Simulation summary

* oxygen vacancy near the interface of germanium (001) with GeO2, within a-GeO2, 0.9 Å beyond interface 2, first shell of 2 Ge: HSE (remark: one site in one model; one charge is only metastable; this method missed its lab check) defect level (+2/0) above E_V of a-GeO2 2.28 eV, E_C − E_t (+2/0, a-GeO2) 2.90 eV, energy of the +1/0 charge transition level above the valence-band maximum of germanium -1.72 eV, trap level depth E_c − E_t for the +1/0 transition, relative to E_c of germanium 2.38 eV, defect level (+1/0) above E_V of a-GeO2 1.48 eV, E_C − E_t (+1/0, a-GeO2) 3.71 eV